DFT results

## YPd2Au8(1 0 0) surface in No. 12, film 21.6 angstroms in thickness
DFT-PBEsol results
E_vac − EF: 4.88 eV

## ordered HgSe0.4Te0.6(1 0 0) surface in No. 119, film 6.8 angstroms in thickness
PBEsol+D3(BJ) results
electron affinity: 4.11 eV

## TiPt4Se10 in No. 164, Pt-site Al (Al_{Pt}) (site 1 of 2), site fraction 1/12
HISS results
electronic DOS in a window of about ±0.4 eV centered on the Fermi energy: 0.107 states/eV per atom

## FeRh2Co in No. 119
DFT-PBEsol results
bulk modulus B: 223 GPa

## CaSb2O4 in C2/m, sheet, 1 layer
rVV10 results
VBM depth below vacuum: 5.19 eV

## corundum-type Ti2O3, Ti-site In (In_{Ti}), site fraction 1/16
DFT-HSE06 results
remark: doubtful: a missing or small moment may come from starting with too little spin, or none
energy of substitution: 5.03 eV

## Y2Ga2Se in No. 166, Se-site S (S_{Se}), site fraction 1/7
DFT-HSE06 results
energy of substitution: -0.19 eV

## CsRbNb2N4 in F-43m
rSCAN results
calculated bandgap energy: 2.02 eV